DFT results

compound, space group, system, functional, remark, result, lab value
Pt3Ag, "I4/mmm, no. 139", "Cd replacing Ag, on 1 of 8 sublattice sites", optB88-vdW, -, mean density of states in a window of roughly ±0.4 eV centred on E_F 1.075 states/eV per atom, -
Heusler MgNi2Sb, -, -, DFT (LDA), doubtful: it includes the strain energy of another functional's geometry, ΔE_f -0.14 eV per atom, -
calcite-type ScBO3, "R-3c, no. 167", -, HSE06+BSE, -, ground-state direct-exciton binding energy 0.849 eV; excitation energy of the lowest-lying bright excitonic state 5.470 eV; refractive index at 589 nm including excitonic effects 1.982, "refractive index 1.872 (calcite type, in the basal plane)"
Pd4Cu3Ga2, -, "(10-10)-cut slab, ~7 Å thick, indexed on the ordered crystal's axes, outermost Cu replaced by Ag", hybrid DFT (HSE06), -, theoretical band-gap energy 0.00 eV, -
Ca2Al2Se5, "P-3m1, no. 164", "Zn replacing Al, on 1 of 8 sublattice sites", DFT (LDA), "doubtful: the moment doesn't fit the electron count, so bands are partly filled on this k-mesh", net μ_spin per cell 0.555 μB; maximum atom-resolved spin moment 0.162 μB, -
Hf2Nb2VC5, "R-3m, no. 166", "neutral C vacancy (next to 6 Hf), 40-site supercell", DFT-PBEsol, -, mean density of states in a window of roughly ±0.4 eV centred on E_F 0.375 states/eV per atom, -
Mg3BN3, P4/mmm, "(110) surface, 10.9 Å film", HISS, -, E_vac − E_CBM 2.51 eV, -
Ta2V3Mo, "R-3m, no. 166", "Cr replacing vanadium, on 1 of 12 sublattice sites", DFT-PBEsol, "doubtful: the average over energy may be far from the value at the Fermi level itself, and can even change the other way", mean density of states in a window of roughly ±0.4 eV centred on E_F 0.638 states/eV per atom, -
(010) Ni3Cu7 surface, "C2/m, no. 12", film 7.1 angstroms in thickness, DFT (r2SCAN), -, mean density of states in a window of roughly ±0.2 eV centred on E_F 0.714 states/eV per atom, -
(10-10) Zr6SnBi2 surface, "P-62m, no. 189", film 13.3 angstroms in thickness, DFT-PBEsol, -, mean density of states in a window of roughly ±0.2 eV centred on E_F 0.954 states/eV per atom, -
(001) Zr2NbCN2 surface, "I4/mmm, no. 139", film 13.7 angstroms in thickness, DFT (r2SCAN), -, theoretical band-gap energy 0.00 eV, -
TiPdGe, "P63mc, no. 186", -, DFT-PBEsol, -, mean density of states in a window of roughly ±0.2 eV centred on E_F 0.402 states/eV per atom, -